Crystal	Symmetry	Functional	Energy of mixing from W2O3I4 and W2O3Br4 in the C2/m structure [meV/atom]
W4O6I5Br3	P1	r2SCAN+rVV10	-4.095